DFT results

crystal  space group  theory  BeS–BeO mixing energy (F-43m endmembers as reference) [meV atom⁻¹]
Be4S3O  P-43m  hybrid DFT (HSE06)  195.8